Computed values

According to DFT (PBEsol), trigonal NbSi7C8 (space group P3m1) has a volume per atom of 11 Å³ per atom. At the DFT (PBEsol) level, monoclinic La3AlO6 (space group Cm) shows a volume per atom of 14 Å³ per atom. According to DFT (PBEsol), Ge2SiN4 (space group R3m) (+4.5% biaxial strain in the (11-20) plane, other dimensions held) has a calculated direct gap Eg,dir of 1.381 eV. At the DFT (PBEsol) level, hexagonal CsLaTi2S6 (space group P-6m2) (pressure: 1.5 GPa) shows a relative volume change of -2.427 %. At the DFT (PBEsol) level, orthorhombic scandium orthoniobate (space group Pmn21) shows a unit cell dimension a of 3.385 Å, a b lattice parameter of 7.568 Å, a c-axis length of 5.306 Å, a volumetric mass density of 4.932 g/cm³, a mean nearest-neighbour distance of 1.962 Å and a minimum first-shell coordination distance d_min of O of 1.839 Å. According to DFT (PBEsol), pyrolusite (manganese(IV) oxide) ([110] axis strained uniaxially by +0.75%) has an average transverse strain of -0.121 %. At the DFT (PBEsol) level, monoclinic InVSe4 (space group P21/c) (FM state) shows a density of states within about 0.4 eV of the Fermi energy of 0.525 states/eV per atom, a spin polarization around the Fermi energy of 13.22 % and a largest local magnetic moment (spin contribution) of 1.436 μ_B. According to DFT (PBE), trigonal InGaAsBi (space group P3m1) has a formation energy of 0.0 eV/atom. At the Stillinger-Weber (force field) level, cubic Zn4TeSe3 (space group P-43m) shows a volume per atom of 24 Å³ per atom. At the optB88-vdW level, LiCdAuSn (space group F-43m) (on the lattice of LiInAuSn) (remark: doubtful) shows a mean Fermi speed of 9.677 10⁵ m/s. According to r2SCAN meta-GGA, rhombohedral CdHgZn3S5 (space group R3m) (+0.8% (0001) biaxial strain) has a unit cell dimension a of 3.964 Å, a c-axis length of 48.79 Å, a volumetric mass density of 5.024 g/cm³, a mean nearest-neighbour distance of 2.390 Å, a minimum first-shell coordination distance d_min of Cd of 2.503 Å and a longest Cd bond length in the first coordination shell of 2.519 Å. At the r2SCAN meta-GGA level, KYHf2O6 (space group Amm2) shows a volumetric mass density of 7.074 g/cm³, a mean nearest-neighbour distance of 2.131 Å, a unit cell dimension a of 8.183 Å, a b lattice parameter of 5.706 Å, a c-axis length of 5.841 Å and a ⟨dNN⟩ (Y site, 11-fold coordination) of 2.738 Å. At the DFT-LDA level, B1 cadmium(II) telluride shows a density of states within about 0.2 eV of the Fermi energy of 0.447 states/eV per atom and a mean Fermi speed of 6.155 10⁵ m/s. At the PET-OMAD-S (machine-learned potential) level, rhombohedral TiRuCN (space group R3m) shows a c44 of 33.40 GPa, a polycrystalline Poisson's ratio ν (Hill average) of 0.362, a polycrystalline longitudinal sound velocity of 6.997 km s⁻¹, an isotropic aggregate VS of 3.249 km s⁻¹ and a Debye temperature from elastic constants of 509.2 K. At the DFT (PBE) level, orthorhombic Ag5PS4Cl2 (space group Amm2) (-1.6% (010) biaxial strain) shows a min. optical phonon freq. at Γ (imag. as negative) of 22.52 cm^-1, a mean electronic dielectric constant ε∞ of 6.405 and a long-wavelength refractive index n∞ averaged over polarisation directions of 2.531. At the DFT (PBE) level, orthorhombic CdZnS2 (space group Pmn21) shows a min. optical phonon freq. at Γ (imag. as negative) of 45.31 cm^-1, a mean electronic dielectric constant ε∞ of 6.022 and a long-wavelength refractive index n∞ averaged over polarisation directions of 2.454. At the revPBE level, 6H-carborundum (space group P63mc) shows a calculated band gap Eg of 2.1 eV. Measurements on it find a band gap of 3.03 eV (6H, 300 K). According to DFT (PBE), rhombohedral RbLuSe2 (space group R-3m) has a calculated direct gap Eg,dir of 2.588 eV. At the rev-vdW-DF2 level, tetragonal Cu4SeTe3 (space group P4mm) (remark: doubtful: it includes the strain energy of another functional's geometry) shows a formation energy of 0.0 eV/atom. According to DFT (PBE), murashkoite (iron(III) phosphide) has a density of states within about 0.4 eV of the Fermi energy of 0.413 states/eV per atom and a largest local magnetic moment (spin contribution) of 0.604 μ_B. In the lab, it shows an ordered moment of 0.41 μB (MnP type, for Fe, double helix). According to PET-OMat-S+D3(BJ) (machine-learned potential), CdInAlO4 (space group R3m) (+6.75% shear strain between [11-20] and [0001]) has an E_strain of 4.087 meV per atom and a stress in shear of 1.552 GPa. According to DFT-LDA, orthorhombic HfZr3O8 (space group C222) ((100)-plane biaxial strain: +3%, cell clamped out of plane) has a static dielectric constant ε0 of 16. According to r2SCAN meta-GGA, trigonal Ga5AlN6 (space group P3m1) (-2.4% (10-10) biaxial strain) (remark: without LO-TO splitting) has a highest-frequency Γ mode without LO–TO splitting of 830 cm^-1. According to DFT (PBE), Ga3Al3As2Sb4 (space group Cm) (remark: doubtful: it includes the strain energy of another functional's geometry) has a formation energy of -0.2 eV/atom.